First-principles data

formula & case & functional & remark & base-10 logarithm of the equilibrium fractional coverage of the intact adsorbate at 250 °C, without reactions \\
\hline
monoclinic HfO2(001) after amination to coverages of 3.8 nm⁻² bridging NH2 and 3.8 nm⁻² bridging OH & MoO2Cl2 adsorbed, lateral cell area 1.06 nm², under 10 Pa of gas & transition-state theory on optB88-vdW//r²SCAN+rVV10 & not checked against measurements; the slab has a lower form & 0.0 \\